aqueous-phase oxidation by the HO₂⁻ anion of the Si-Si bond in SiHF-Si on a silicon (100) surface modeled by an edge of a ten-atom silicon cage with H termination, 3 further explicit waters, etchant at 1 mol/L, multistep oxidation by LC-ωPBE-D3(BJ)/SMD//B3LYP-D4 (remark: this method missed its lab check) => Gibbs energy change ΔG for forming the prereaction complex from the separated reactants at 25 °C 20.6 kJ mol⁻¹, Gibbs free energy change for forming the intermediate adduct from the separated reactants at 25 °C -30.3 kJ mol⁻¹, ΔG(TS2) vs. separated reactants (Si–O formation, Si–Si and O–O scission, H transfer, 25 °C) 16.9 kJ mol⁻¹, free energy of the product complex with respect to the isolated reactants at 25 °C -519.0 kJ mol⁻¹
Si–Ge oxidation reaction between HO₂⁻ and the Si(GeH₃)(OH)₂–GeH₃ molecular cluster model of SiGe in aqueous solution, 3 further explicit waters, etchant at 1 mol/L, multistep oxidation by DLPNO-CCSD(T)/CBS//B3LYP-D4 plus ωB97M-V/SMD solvation (remark: this method missed its lab check) => Gibbs energy change ΔG for forming the prereaction complex from the separated reactants at 25 °C -19.4 kJ mol⁻¹, G(TS1) − G(separated reactants) for Si–O formation at 25 °C 21.4 kJ mol⁻¹, Gibbs free energy change for forming the intermediate adduct from the separated reactants at 25 °C -7.7 kJ mol⁻¹, relative Gibbs energy of TS2 at 25 °C (forming Ge–O, breaking Si–Ge and O–O, transferring H, separated reactants = 0) 0.5 kJ mol⁻¹, free energy of the product complex with respect to the isolated reactants at 25 °C -480.4 kJ mol⁻¹